DFT results

formula; symmetry; system; functional; remark; result
monoclinic S6Sn2Ti; C2/m; two-dimensional crystal, 2-layer; DFT-LDA; -; electron band mass 0.97 m_e
Ga2AsBi; R3m; (11-20) surface, 6.4 Å film; DFT (PBEsol); -; mean density of states in a window of roughly ±0.2 eV centred on EF 0.131 states/eV per atom
monoclinic GaNaO6Si2; C2/c; -; DFT (PBEsol); -; average distance d_avg from Si to the 4 nearest atoms 1.639 angstrom
rock-salt CaS; Fm-3m; Bi substituting for S, 6.25% Bi; BLYP; -; "net μ_spin per cell 1 Bohr magnetons; largest on-site spin moment 0.292 Bohr magnetons"
tetragonal CNZr2; P4/mmm; (110) facet, 9.2 Å thick; DFT (PBEsol); -; DOS at EF 0.204 states/eV per atom
MoPt2-type VPt2; Immm; -; DFT (PBE); -; "mean density of states in a window of roughly ±0.2 eV centred on EF 0.677 states/eV per atom; average band velocity magnitude at EF 4.678 10⁵ m/s"
monoclinic IrSi2Ti; P21/m; -; PET-OMAD-S (machine-learned potential); -; ΔHf -0.71 eV atom⁻¹
monoclinic Co3Ni2Si10; C2/m; aluminum substitutional on silicon (next to 2 Co and 2 Ni), 5% Al doping; r2SCAN+rVV10; -; mean density of states in a window of roughly ±0.4 eV centred on EF 0.235 states/eV per atom
trigonal As2Ga2InSb; P3m1; -; PBE+D3; doubtful; mean density of states in a window of roughly ±0.4 eV centred on EF 0.049 states/eV per atom
CsI3; Pnma; (001) surface, 15.7 Å film; HSE06 hybrid DFT; -; valence band maximum below the vacuum level 6.79 eV
ZrGeO4; Cmmm; (010) surface, 10.0 Å film; DFT (PBE); -; valence band maximum below the vacuum level 7.00 eV
tetragonal Cu3Se2; P-421m; (100) facet, 9.4 Å thick; PET-OMAD-S (machine-learned potential); -; surface energy γ 1.15 J/m²